Calculated properties

r²SCAN+rVV10 with independent particles and HSE06's gap, at 589 nm run on In1 S3 Si1 (No. 1) finished: double refraction at 589 nm (if that is longer than the direct-gap wavelength) = 0.073, refractive index at 589 nm (for photon energies below the direct gap) = 2.54
r²SCAN with independent particles and HSE06's gap, at 589 nm run on Cu5 I6 Li1 (No. 156) finished: double refraction at 589 nm (if that is longer than the direct-gap wavelength) = 0.035, refractive index at 589 nm (for photon energies below the direct gap) = 2.32
r²SCAN with independent particles and HSE06's gap, at 589 nm run on Ge2 O7 Sr2 Zn1 (No. 113) finished: double refraction at 589 nm (if that is longer than the direct-gap wavelength) = 0.036, refractive index at 589 nm (for photon energies below the direct gap) = 1.73
r²SCAN+rVV10 with independent particles and HSE06's gap, at 589 nm run on Cu3 S3 Ta1 Te1 (No. 160) finished: double refraction at 589 nm (if that is longer than the direct-gap wavelength) = 0.130, refractive index at 589 nm (for photon energies below the direct gap) = 2.88
r²SCAN+rVV10 with independent particles and HSE06's gap, at 589 nm run on Cs2Mg2Te3 (C2/m) finished: double refraction at 589 nm (if that is longer than the direct-gap wavelength) = 0.025, refractive index at 589 nm (for photon energies below the direct gap) = 2.28
r²SCAN with independent particles and HSE06's gap, at 589 nm run on KTaO3 (Pm-3m) finished: double refraction at 589 nm (if that is longer than the direct-gap wavelength) = 0.000, refractive index at 589 nm (for photon energies below the direct gap) = 2.18
r²SCAN with independent particles and HSE06's gap, at 589 nm run on Cu2MoO5 (C2/m) finished: double refraction at 589 nm (if that is longer than the direct-gap wavelength) = 0.079, refractive index at 589 nm (for photon energies below the direct gap) = 2.24
r²SCAN with independent particles and HSE06's gap, at 589 nm run on Rb2 S7 Sb4 (No. 2) finished: double refraction at 589 nm (if that is longer than the direct-gap wavelength) = 0.499, refractive index at 589 nm (for photon energies below the direct gap) = 2.86
r²SCAN with independent particles and HSE06's gap, at 589 nm run on SrY2O4 (Pnma) finished: double refraction at 589 nm (if that is longer than the direct-gap wavelength) = 0.036, refractive index at 589 nm (for photon energies below the direct gap) = 1.94
r²SCAN+rVV10 with independent particles and HSE06's gap, at 589 nm run on Al1 In1 Se3 (No. 169) finished: double refraction at 589 nm (if that is longer than the direct-gap wavelength) = 0.029, refractive index at 589 nm (for photon energies below the direct gap) = 2.71
r²SCAN with independent particles and HSE06's gap, at 589 nm run on SrZrO3 (SZO) (No. 62) finished: double refraction at 589 nm (if that is longer than the direct-gap wavelength) = 0.010, refractive index at 589 nm (for photon energies below the direct gap) = 2.02
r²SCAN with independent particles and HSE06's gap, at 589 nm run on Ge1 O4 Pb1 Sr1 (No. 19) finished: double refraction at 589 nm (if that is longer than the direct-gap wavelength) = 0.019, refractive index at 589 nm (for photon energies below the direct gap) = 2.01
r²SCAN with independent particles and HSE06's gap, at 589 nm run on Al1 Ga7 O12 (No. 2) finished: double refraction at 589 nm (if that is longer than the direct-gap wavelength) = 0.020, refractive index at 589 nm (for photon energies below the direct gap) = 1.87
r²SCAN with independent particles and HSE06's gap, at 589 nm run on Ca(N3)2 (calcium azide) (No. 70) finished: double refraction at 589 nm (if that is longer than the direct-gap wavelength) = 0.738, refractive index at 589 nm (for photon energies below the direct gap) = 1.98
r²SCAN+rVV10 with independent particles and HSE06's gap, at 589 nm run on MnIn2F6 (Imma) finished: double refraction at 589 nm (if that is longer than the direct-gap wavelength) = 0.064, refractive index at 589 nm (for photon energies below the direct gap) = 1.60
r²SCAN with independent particles and HSE06's gap, at 589 nm run on O6 V1 Y3 (No. 73) finished: double refraction at 589 nm (if that is longer than the direct-gap wavelength) = 0.012, refractive index at 589 nm (for photon energies below the direct gap) = 1.94
r²SCAN with independent particles and HSE06's gap, at 589 nm run on gamma-antimony(III) oxide finished: double refraction at 589 nm (if that is longer than the direct-gap wavelength) = 0.049, refractive index at 589 nm (for photon energies below the direct gap) = 2.38
r²SCAN with independent particles and HSE06's gap, at 589 nm run on Al2 Ga4 O9 (No. 165) finished: double refraction at 589 nm (if that is longer than the direct-gap wavelength) = 0.025, refractive index at 589 nm (for photon energies below the direct gap) = 1.87
r²SCAN with independent particles and HSE06's gap, at 589 nm run on Pb2(BO3)Br (P321) finished: double refraction at 589 nm (if that is longer than the direct-gap wavelength) = 0.020, refractive index at 589 nm (for photon energies below the direct gap) = 2.05
r²SCAN with independent particles and HSE06's gap, at 589 nm run on Bi2O2Se (bismuth oxyselenide) (No. 139) finished: double refraction at 589 nm (if that is longer than the direct-gap wavelength) = 0.701, refractive index at 589 nm (for photon energies below the direct gap) = 3.76
r²SCAN with independent particles and HSE06's gap, at 589 nm run on Mg1 O2 Zn1 (No. 156) finished: double refraction at 589 nm (if that is longer than the direct-gap wavelength) = 0.002, refractive index at 589 nm (for photon energies below the direct gap) = 1.81
r²SCAN with independent particles and HSE06's gap, at 589 nm run on Cs1 S4 Sb2 (No. 2) finished: double refraction at 589 nm (if that is longer than the direct-gap wavelength) = 0.460, refractive index at 589 nm (for photon energies below the direct gap) = 3.20
r²SCAN with independent particles and HSE06's gap, at 589 nm run on monoclinic Y2MoO6 finished: double refraction at 589 nm (if that is longer than the direct-gap wavelength) = 0.107, refractive index at 589 nm (for photon energies below the direct gap) = 2.16
r²SCAN+U with independent particles and r²SCAN+U's gap, at 589 nm run on K2Cr4O13 (potassium tetrachromate) (No. 7) finished: double refraction at 589 nm (if that is longer than the direct-gap wavelength) = 0.103, refractive index at 589 nm (for photon energies below the direct gap) = 2.33